Simulation summary

a-InGaZnO₄ at a low density of 5.53 g/cm³, In atom (bonded to 5 O at 2.04 to 2.21 Å), non-defective cell, melt-quench realization 7 by LAK on r²SCAN geometries (remark: such values missed their lab check, which had only other elements; a learned potential made the glass) -> quadrupole coupling constant C_Q of ¹¹⁵In 257 MHz